First-principles data

| formula | space group | theory | calculated band gap [eV] |
|---|---|---|---|
| B6P5As | Cm, #8 | PBEsol+D3(BJ) | 1.17 |